[DFT (r2SCAN)] MoReS4, neutral molybdenum-on-rhenium antisite (site 2 of 2) in a sheet, 36-atom supercell, elemental reference states (remark: doubtful: a missing or small moment may come from starting with too little spin, or none): ΔEf = -1.3 eV
[MACE-MPA-0 (machine-learned potential)] MgCd5Te6 (#3), indium substitutional on cadmium (site 3 of 3), 1 of 10 replaced: substitution energy E_sub = 0.7 eV
[hybrid DFT (HSE06)] NbAu2 (#191), cobalt substitutional on niobium, 1 of 9 replaced (remark: doubtful): substitution energy E_sub = 1.5 eV
[HISS] SrAu3 (#166), (11-20) surface plane, 11.7 Å thick film: average DOS within approximately ±0.2 eV of the Fermi level = 0.290 states/eV per atom